First-principles data

MgCl2(10-14), ligand transfer Cl* + Hacnac → acnac* + HCl (acnac = 4-iminopent-2-en-2-olate), which hands acnac to a top Mg atom (originally bonded to 5 Cl), 1.56 nm² supercell by rev-vdW-DF2//r²SCAN+rVV10 (remark: not checked against measurements; the product has a lower form) => net reaction energy including product desorption, relative to the separated reactants 0.58 eV, product desorption energy 0.40 eV
gaseous GeCl4(NHMe2), name: tetrachloro(dimethylamine)germanium by binary-encounter-Bethe (BEB) theory on Hartree-Fock orbitals with an ωB97M-V threshold (remark: this method missed its lab check) => maximum total electron-impact ionization cross section 22.7 Å²
amorphous ternary oxide containing indium and gallium in a mole ratio of 1 to 1, O atom (bonded to 3 Ga; 2.59 Å from the defect) at interstitial H (charge -1; as a hydroxyl; nearest metals Ga at 2.4 Å, In at 2.5 Å, In at 2.6 Å, Ga at 2.6 Å and Ga at 2.8 Å) by LAK on r²SCAN geometries (remark: such values missed their lab check; a learned potential made the glass; it may ionize in a larger cell; metals trap two of the electrons, and in HSE06 such forms are almost never as stable as charge +1; includes a lasting rearrangement of the glass) => C_Q(¹⁷O) 5.53 MHz
amorphous ternary oxide containing gallium and zinc in a mole ratio of 2 to 1, Ga atom (with a share of the trapped electrons; neighbours O at 1.89, 1.90 and 1.99 Å; nearest metal Zn at 2.43 Å; 3.12 Å from the defect) at interstitial H (charge -1; as a hydroxyl; nearest metals Ga at 2.4 Å, Zn at 2.7 Å, Ga at 2.8 Å, Ga at 3.0 Å and Ga at 3.0 Å) by r²SCAN (remark: such values missed their lab check; a learned potential made the glass; metals trap two of the electrons) => NQCC C_Q for Ga-71 -22.3 MHz, electric field gradient asymmetry parameter 0.60
SiH(CH3)3 on I-precovered Mo(110) (5.3 I/nm²), supercell area of 1.12 nm² by rev-vdW-DF2 => q_ads (Bader) -0.03 e, work function change upon adsorption, ΔΦ 0.14 eV, highest harmonic wavenumber of the adsorbate 3013 1/cm
tetragonal ordered In0.5Al0.5P (P-4m2), Nb at the Al position by DD-RSH-CAM => free-to-bound emission linewidth at 300 K (electron capture in charge state +1) 0.24 eV
amorphous 4:1:1 indium-gallium-zinc oxide, O atom (bonded to 2 In, 1 Ga and 1 Zn at 1.92 to 2.25 Å), sample 7, generated by quenching, no defect introduced by LAK on r²SCAN geometries (remark: such values missed their lab check; a learned potential made the glass) => C_Q(¹⁷O) -2.28 MHz
aqueous conversion of [Zr(HPO4)(OH)(H2O)4]⁺ (pentagonal bipyramidal, singlet, ligand bound by 2 phosphoryl O, protonated at phosphoryl O) to [Zr(H2PO4)(OH)2(H2O)3]⁺ (octahedral, singlet, ligand bound by 1 phosphoryl O, protonated at phosphoryl O ×2), balanced by liquid water; ligand, in any protonation state: phosphate by LC-ωPBE-D3(BJ)/SMD//B3LYP-D4 with no outer waters (remark: not checked against measurements) => standard free energy change ΔG° at 25 °C 12.9 kJ/mol
tetragonal IrO2 (iridium dioxide) (P4_2/mnm), Os at the O position, chemical-potential range limited by precipitation of the pure elements or by vacancies forming spontaneously, without other compounds as competing phases by PBEsol on r²SCAN geometries (remark: not checked against measurements) => solution energy of Os under Ir-rich conditions, relative to bulk Os 6.15 eV, solution energy of Os under O-rich conditions, relative to bulk Os 7.48 eV
(0001)-oriented hexagonal La2O3 with a hydroxylated surface carrying 10.0 OH sites per nm², surface O atom (bonded to 2 La, and to Zr of the adsorbate; 0.1 Å below the adsorbate-free surface's top heavy atom; one of 2 alike) beside the adsorbed product of the step O-H* + O-Zr(NMe2)3* → (O)2Zr(NMe2)2* + HNMe2 (earlier: Zr(NMe2)4 binds at O-H and loses NMe2 as HNMe2), areal coverage of 0.83 per square nanometer by PBEsol ΔSCF on r²SCAN+rVV10 geometries (remark: its lab check passed, but had no case like this; one of several forms of this termination; the surface is metastable, as it has a lower form; the substrate's O line converged slowly; the product may have lower forms; a little less sure, as it converged slowly) => O 1s core-level shift with respect to the substrate line 0.29 eV
amorphous ternary oxide containing gallium and zinc in a mole ratio of 1 to 1, Zn atom (bonded to 4 O; 3.93 Å from the defect) at an O vacancy (charge 0; the missing O was bonded to 1 Ga and 2 Zn; nearest metals Ga at 1.4 Å, Zn at 1.5 Å, Zn at 1.8 Å, Ga at 3.3 Å and Ga at 3.4 Å) by r²SCAN (remark: such values missed their lab check; a learned potential made the glass; the sign means little, as η is near 1) => QCC C_Q for Zn-67 -7.8 MHz, electric field gradient asymmetry parameter 0.97
orthorhombic HfO2 (hafnia) (Pca2_1), O interstitial neighboring an O interstitial, charge -1, spin 1/2, about C1 symmetry, nucleus: Hf with 8 O at 2.03 to 2.29 Å, 4.29 Å from the atom with the most spin by r²SCAN on HSE06 geometries (remark: this charge is never the stable one; the electron may be partly the host's own) => site spin magnetisation (Voronoi-cell integration) 0.017 electrons
bare monoclinic ZrO2(-111), ordered monolayer of C6H6O (R-OH → RO* + H*, R = phenyl, H* on a surface anion), 2.25 molecules per nm², 1 per cell by optB88-vdW on rev-vdW-DF2 geometries (remark: not checked against measurements) => reaction energy per molecule relative to the uncoated surface and gas-phase molecules (negative = favorable) -2.19 eV
amorphous In-Ga-Zn oxide (In:Ga:Zn = 3:2:1), Ga atom (bonded to 5 O at 1.84 to 2.13 Å), defect-free, quenched sample 3 by r²SCAN with semicore states (remark: such values missed their lab check; a learned potential made the glass) => NQCC C_Q for Ga-71 -27.7 MHz
Sn-doped t-HfO2 (P42/nmc, 6.25% Sn on cation sites), on a (111) polar-phase template at 0% epitaxial strain, in its own energetically favored orientation, one Hf30Sn2O64 quasirandom configuration by r²SCAN+rVV10 (remark: this method missed its lab check) => relative energy with respect to the ferroelectric Pca2_1 film 72.9 meV per formula unit
Si(110) with one F on each top Si atom, etch step (*Si)SiF3 + Br(g) → *Si• + SiBrF3(g) (Br• breaking the last Si-Si back bond; once the site has reacted with 2 F2), 1.25 nm² supercell by RPBE//r²SCAN+rVV10 (remark: r2SCAN+rVV10 missed its lab check on barriers; a lower path may exist; semilocal DFT tends to lower or remove radicals' barriers) => intrinsic activation energy (relative to the adsorbed reactant) 0.53 eV, barrier for the reverse step, starting from the adsorbed products 4.00 eV, overall energy barrier, desorption included (largest energy rise from any state to any later state) 0.58 eV
I-substituted CdTe (F-43m, 6.25% I occupancy on the Te site, 9.0×10²⁰ cm⁻³), periodically repeated neutral impurity, at the pure host's r2SCAN+rVV10 lattice constants, SOC not included by LAK on r²SCAN geometries (remark: not checked against measurements) => height of the Fermi level above the conduction band bottom for rigid-band doping of the pure crystal to the same free-electron density 1.097 eV, density of states at EF with the host bands unperturbed and EF shifted to give the same electron concentration 5e+21 per eV per cm³
H-covered AlN(000-1) surface, neutral In atom on Al's site, H on 3 of every 4 surface atoms, 1.00 nm² slab cell by RPBE//r²SCAN+rVV10 (remark: r2SCAN+rVV10 missed its lab check) => 6th-to-2nd-layer segregation energy, negative when segregation is favoured -0.22 eV, ΔE(6→4), negative when favorable -0.12 eV
Ge(111), with one H on each top Ge atom, etch step (*Ge)GeCl3 + HF(g) → *GeH + GeCl3F(g) (HF breaking the last Ge-Ge back bond), 1.25 nm² cell by r²SCAN+rVV10 => change in outward dipole moment per cell from the initial surface to the transition state -0.07 e Å, TS Hirshfeld charge (reacting F atom) -0.20 e, TS Hirshfeld charge (reacting H atom) 0.01 e, change in outward dipole moment per cell after the reaction step and removal of any gaseous product, relative to the surface before the step 0.45 e Å
α-cristobalite SiO2(101) surface with 4.9 single silanol groups/nm², reaction O-GaMe2* + iPrOH → O-GaMe(OiPr)* + CH4 (co-reactant's ligand exchange; following O-H* + GaMe3 → O-GaMe2* + CH4; the grafted Ga is bonded to one O and one OH of the surface), cell area 1.63 nm² by HSE06-D3(BJ)//r²SCAN+rVV10 (remark: not checked against measurements) => ΔE_ads of the pre-reaction complex (negative when bound) -1.02 eV, energy of the separated products relative to the separated reactants -0.96 eV, reaction energy from separated reactants to separated products at the most favorable site found -1.23 eV, ΔE_rxn from separated reactants to products still adsorbed on the surface -0.90 eV, desorption energy of the gas-phase product -0.06 eV
amorphous InGaZnO4 with 6.9 OH per nm², reaction O-BCl2* + H2O → O-BCl(OH)* + HCl (co-reactant's ligand exchange; following O-H* + BCl3 → O-BCl2* + HCl; the grafted B is bonded to one O and one OH of the surface), 1.16 nm² cell by RPBE//r²SCAN+rVV10 (remark: not checked against measurements; one patch of a glass that a learned potential made; the starting surface has a lower form) => reaction energy at the most stable site found, from separated reactants to separated products -0.38 eV
isolated Sn atom adsorbed at the B-type ledge of Ir(111) (triangular microfacet geometry) by transition-state theory on PBEsol with r²SCAN+rVV10's prefactor (remark: the same calculation in r2SCAN+rVV10 missed its lab check on barriers) => hopping rate per path for step descent at 25 °C 75000 s⁻¹, hopping rate per path for step descent at 100 °C 2.2e+06 s⁻¹, hopping rate per path for step descent at 250 °C 1e+08 s⁻¹, hopping rate per path for step descent at 400 °C 8.6e+08 s⁻¹
gas-phase dissociation Co(CO)(NO)(thf)⁺ → Co(CO)(thf) + NO⁺, thf: tetrahydrofuran by ωB97M-V//ωB97X-D3(BJ) (remark: not checked against measurements; spin-contaminated) => fragmentation energy at 0 K 4.69 eV
4H-SiC(0001) surface with every top-layer Si capped by one H, after 1.0 H per nm² are exchanged for I, removal of one surface atom as SiI(g), 0.98 nm² supercell by rev-vdW-DF2//r²SCAN+rVV10 (remark: not checked against measurements; an upper bound; on the hexagonally stacked one of this polytype's two terraces) => removal energy at the easiest site found, with any ligands taken from the surface 9.08 eV
LaF3(0001), ligand transfer F* + ZrCl4 → Cl* + ZrFCl3, which hands Cl to a top La atom (originally bonded to 9 F), 1.33 nm² cell by r²SCAN+rVV10 => r(Cl-La) at the TS, bond formed 2.80 Å, r(Zr-F) at the TS, bond formed 2.36 Å, zirconium-chlorine distance in the transition-state geometry, for the bond that breaks 2.85 Å, r‡(F-La), shorter of two cleaved bonds 2.44 Å, r‡(F-La), longer of two cleaved bonds 2.48 Å, lower bound on the barrier's imaginary frequency along the reaction coordinate at the transition state 50 1/cm
hexafluoroacetylacetone (enol) adsorbed on bare TiN(111), ending in Ti, coverage 1.08 per nm², intact by rev-vdW-DF2 (remark: may include a change of the slab's magnetic state; at best metastable, as a reacted form is lower in r2SCAN+rVV10) => shortest adsorbate–surface C–Ti distance 2.09 Å
gas-phase protolysis WHCp2Cl + HCl → WCp2Cl2 + H2 by ωB97X-D3(BJ) => W-Cl distance (new bond, first product) 2.44 Å, MBO(W–Cl) for the new bond in the first product 0.88, net atomic charge of W in the first product by Hirshfeld partitioning 0.34 e, length of the hydrogen–hydrogen bond formed in the second reaction product 0.76 Å, Mayer bond index for the second product's new H-H bond 1.00
α-aluminum oxide (R-3c), Zr at the Al position neighboring N at the O position, charge -1, spin 1/2, about C1 symmetry, nucleus: O with 3 Al at 1.80 to 1.95 Å and 1 Zr at 2.09 Å, 2.09 Å from the atom with the most spin by HSE06 => ¹⁷O isotropic hyperfine coupling constant -0.72 MHz, ¹⁷O dipolar hyperfine coupling T (A∥ = a_iso + 2T) -6.48 MHz, nuclear quadrupole coupling constant of ¹⁷O 2.27 MHz, asymmetry parameter η 0.52, site spin magnetisation (Voronoi-cell integration) 0.070 electrons, atomic p spin population ρp (PAW sphere) 0.017 electrons
an adatom of As on free-standing monolayer 2H-WS2 by HSE06 (remark: a charge is only barely stable) => favoured charge state q for EF in the middle of the gap 0.00 e, most positive stable charge state 1 e, most negative stable charge state -1 e
In2O3 with an amorphous structure, O vacancy holding one H (charge 0; as H on metal; the missing O was bonded to 4 In; nearest metals In at 2.4 Å, In at 2.5 Å, In at 2.5 Å, In at 2.5 Å and In at 2.6 Å) by HSE06 on r²SCAN geometries (remark: not checked against measurements; a learned potential made the glass; it may ionize in a larger cell; this form is never the stable one in HSE06) => rms EPR linewidth ΔB_rms (whole pattern, In, Ga and H hyperfine structure) 363.2 mT, rms width of the whole ESR spectrum from In, Ga and H hyperfine coupling with the dominant nucleus omitted 55.6 mT, participation ratio P of the spin distribution (~180-atom cell, whole cell = 1) 0.039
rhombohedral perovskite LAO, Ni interstitial by r²SCAN => Q_Bader(Ni), q = +3 1.05 e, Q_Bader(Ni), q = +2 0.94 e, Q_Bader(Ni), q = +1 0.71 e, Q_Bader(Ni), q = 0 0.32 e
Rh(C2H4)2(C5H7O2) on C2H5-precovered Rh(111) (5.1 C2H5 per nm²), 1.57 nm² cell, acac: acetylacetonate by rev-vdW-DF2 (remark: this method missed its lab check on clean surfaces) => binding energy to the surface (negative if bound) -0.69 eV